DFT (r2SCAN) predicts that a triclinic Sr2CrN3(001) slab (P-1, #2) (N-terminated, with Sr beneath, from the bulk band edges) has a VBM depth below vacuum of 3.27 eV. r²SCAN with HSE06 band edges predicts that substitutional iron on the zinc site in cubic ordered Cd0.125Zn0.875Se (F-43m, #216) (at (x, y, z) = (0.0, 0.25, 0.25), Wyckoff 24g) has a no. of unpaired electrons for defect charge +1 of 5 and a no. of unpaired electrons for defect charge 0 of 4. hybrid DFT (HSE06) predicts that substitutional aluminum on the silicon site adjacent to an interstitial potassium atom in quartz (SiO2) (P3221, #154) (remark: the host may rearrange around Al_Si–K_i(-2); some electrons of Al_Si–K_i(-2) may be the host's own; the host may rearrange around K_i(-1)) has a pairing energy for (Al_{Si}-K_{i})^{2-} from Al_{Si}^{-} + K_{i}^{-} (positive = bound) of 0.01 eV. r²SCAN+rVV10 predicts that a neutral vacancy on the fluorine sublattice in monoclinic C6O10N10F2 (P21/c, #14) (fluorine chemical potential at its upper limit) has a formation energy of the unrelaxed defect of 4.25 eV and a net moment change of 1 Bohr magnetons. r²SCAN+rVV10 predicts that a rhombohedral TlTbS2(10-14) slab (R-3m, #166) (S-terminated, with TlTb beneath) (remark: 4f levels left out) has a directionally averaged tensile surface stress of 0.5 N/m. hybrid DFT (HSE06) gives substitutional gallium on the cadmium site in CdTe (remark: shallow levels aren't counted) an only stable defect charge of 1 e. DFT (r2SCAN) predicts that a hexagonal SrPt3Al2(11-21) slab (P6/mmm, #191) (Pt-terminated, with SrPt2Al2 beneath) has an electron work function of 4.12 eV. r²SCAN+rVV10 gives a tetragonal CuCd2GaSe4(101) slab (I-42m, #121) (terminated by half a plane of Cu, with Se beneath) a specific surface energy of 0.56 J m-2. DFT (r2SCAN) predicts that the (100) surface of BaNd2PtO5 (P4/mbm) (ending in Nd over 2 O) (remark: The ionisation energy lies outside the usual range, so it may be wrong) has a surface relaxation Δz of the outer Nd atoms (relative to the slab center, outward positive) of -0.41 Å. DFT (r2SCAN) gives an olivine-type Mg2GeS4(121) slab (S-terminated, with 2 S beneath) a surface relaxation Δz of the outer S atoms (relative to the slab center, outward positive) of -0.14 Å. hybrid DFT (HSE06) predicts that the (20-1) surface of Sb2Te5 (C2/m) (ending in Te over Te and Sb, from the bulk band edges) has a CBM depth below vacuum of 4.27 eV. DFT (r2SCAN) gives a configurationally random alloy of V0.25Cr0.75B2 (P6/mmm, #191) an average V–B nearest-neighbor distance of 2.31 Å and an average Cr–B nearest-neighbor distance of 2.30 Å. r²SCAN+rVV10 with HSE06 band edges gives a vacancy on the yttrium sublattice in orthorhombic Y2Se3 (Fddd, #70) (at (x, y, z) = (0.12, 0.12, 0.38), Wyckoff 16g) (remark: further charges may be stable) a ZPL (e⁻ capture at q = -2) of 1.02 eV, a relaxation energy E_rel (electron capture, initial charge -2) of 0.41 eV, an avg. phonon energy (e⁻ capture at q = -2) of 22 meV, a lower bound on the Huang–Rhys factor S for electron capture in charge state -2 of 19.0, a classical NMP barrier (e⁻ capture, initial charge state -2) of 0.22 eV and an emission maximum assuming radiative electron capture by a center of charge -2 of 0.60 eV. r²SCAN with HSE06 band edges predicts that substitutional fluorine on the oxygen site in tetragonal Tb2Ti2O5S2 (I4/mmm, #139) (Wyckoff site 8g, x = 0, y = 0.5, z = 0.1, growth conditions minimizing the defect's E_form) (remark: further charges may be stable) has a formation energy ΔEf with the Fermi level at the center of the bandgap of -0.16 eV. DFT (r2SCAN) predicts that an isolated Ti solute atom in fct FePt (remark: it replaces Fe) has an enthalpy of dissolution per solute atom at saturation of -0.01 eV, a change in volume on solute incorporation of 2.4 Å³ per solute atom and an impurity moment μ_imp of -0.5 Bohr magnetons. r²SCAN with HSE06 band edges predicts that Bi vacancy in CaBi2O4 (C2/c) (site 8f at 0.08 0.26 0.99) (remark: further charges may be stable) has an E(2-/3-) - E_VBM of 1.75 eV and an E_CBM - E(2-/3-) of 1.92 eV.